Computed values

Compound, Symmetry, System, Functional, Remark, Result
Si5O(PO4)6, R-3, -, r²SCAN, -, computed bandgap 6.69 eV
Sc₄TeSe, P2₁/m, "(100) surface, top layer Sc, then Sc and Se", r²SCAN, -, work function φ 2.42 eV
zinc-blende GaP, F4̄3m, V_P-Mg_Ga, HSE, v_P can rearrange into a lower defect, "complex binding energy (> 0 is attractive) for p-type limit, EF = Ev 1.31 eV; complex binding energy (> 0 is attractive) for EF = Ev + Eg/2 1.05 eV; complex binding energy (> 0 is attractive) for neutral defects 2.35 eV"
Hf₂N₂S, Immm, "Hᵢ, in the growth that favours it most", r²SCAN with HSE06 band edges, -, formation energy (EF = Eg/2) 1.23 eV
BaCa2MgSi2O8, P-3, "(01-11) surface, ending in half a plane of BaCa2 over O, from the bulk band edges", HSE, -, E_vac − E_VBM 5.14 eV
Sr₁.₉Ba₁.₁V₂O₈, R3̄m, chemically disordered alloy, r²SCAN, "The cell didn't keep the structure that is given, since the atoms of one kind of site moved 0.17 Å together, so its values are those of a distorted form", mean atomic volume 14.8 Å^3/atom
Y2O3, Ia-3, "In migration by the interstitial mechanism, bixbyite, charge +1", HSE, -, migration barrier for 3D diffusion 1.02 eV
TlSrSeBr, R3m, -, r²SCAN+rVV10, -, E_exfol 20.1 meV/Å²; E_exfoliation 85 meV per atom; exfoliation energy without layer relaxation 24.6 meV/Å²; exfoliation energy from a more stable stacking 21.0 meV/Å²